Simulation summary

crystal & symmetry & system & method & remark & result & experiment \\
\hline
ScTiIr6B & F-43m & - & MACE-MPA-0 (machine-learned potential) & - & lowest optical phonon at the zone centre (negative if imaginary) 90.63 cm⁻¹ & - \\
ordered W0.5Mo0.5O3 & Pmm2 & +2% (010) biaxial strain, out-of-plane dimension fixed & HSE06@PBE & - & calculated band gap 1.81 eV & - \\
cubic dimagnesium stannide & - & at a pressure of 1.5 GPa & DFT (r2SCAN) & doubtful: the gap is so narrow that the bands may be inverted & hole mass (harmonic mean over directions) 0.190 m_e & Mg2Sn (Fm-3m) at ambient pressure: hole mass = 1.28 m_e \\
ordered PtS0.5Te0.5 & - & sheet, uniaxial Δa/a0 = -0.5%, with a the shortest lattice vector & DFT (PBEsol) & doubtful & work function 4.61 eV & - \\